Computed values

At the RPBE//rev-vdW-DF2 level, the reaction N2H4* → 2 NH2* on Mo(321) precovered with 6.3 I per nm² (1.11 nm² cell) (remark: the barrier may be too high, as the path starts above the reactants' lowest state) shows an activation barrier from the adsorbed reactant of 0.99 eV, a reverse activation barrier from the separately adsorbed products of 3.60 eV and an energy of the transition state less that on the clean surface, both relative to the gas of 1.55 eV.

According to r2SCAN+rVV10, a shorted capacitor of wurtzite AlN (0001) between Ru(0001) electrodes (8 cation planes thick, hcp Ru strained to fit the film, abrupt single-domain model, with 1/3 N removed for each outermost cation at its top interface, polarized toward the top interface, planes counted from the interface that the polarization points away from) (remark: not checked against measurements) has a density of states at the Fermi level in cation plane 7 of 0.0034 per eV per cation and a density of states at the Fermi level in cation plane 8 of 0.033 per eV per cation.